PBEsol ΔSCF on r2SCAN+rVV10 geometries run on amorphous SiO2 with 4.1 OH per nm², C atom (in C4H13N2Si; bonded to 3 H and N; one of 4 alike) of the adsorbed product of the step O-H* + SiH(NMe2)3 → O-SiH(NMe2)2* + HNMe2, coverage 0.69 per nm² (remark: not checked against measurements; one small patch, and a learned potential made the glass; the surface is metastable, as it has a lower form; the product may have lower forms) finished: C 1s XPS chemical shift vs. gas-phase SiH[N(CH3)2]3 (C bonded to 3 H and N) = 0.12 eV
r2SCAN ΔSCF run on monoclinic hafnium dioxide, yttrium–carbon complex (Y_Hf–C_O), charge +3, on the O site with 3 Hf at 2.04 to 2.14 Å, atom: C with 2 O at 1.29 to 1.30 Å, 1 Hf at 2.27 Å and 1 Y at 2.70 Å, part of the defect (remark: such values missed their lab check; less sure, as charge may have moved towards the hole) finished: C 1s core-level shift with respect to the carbon interstitial in the +4 charge state = -3.32 eV, core-hole screening contribution to the C 1s binding-energy shift with respect to the carbon interstitial with charge +4 = -0.56 eV